DFT results

Within DFT (PBEsol), CdSnF₆ in P312, trigonal is found to have a lowest q = 0 optical phonon frequency ν_opt (minus sign if imaginary) of 80.01 1/cm, an average electronic part of the relative permittivity of 2.403, a static refractive index n(0) averaged over directions of 1.550 and a ne − no of 0.027. Within DFT (PBEsol), Co4Ni4AsP3 in I4mm is found to have a V/N of 11 Å³/atom. FrYO2 in P63/mmc was studied in HSE06 hybrid DFT, where its me* equals 0.40 m0. ordered Ge₀.₂₅Si₀.₇₅C in P4̄m2, tetragonal (-1.5% axial strain in the [001] direction) was studied in r2SCAN meta-GGA, where its average lateral strain equals 0.384 %.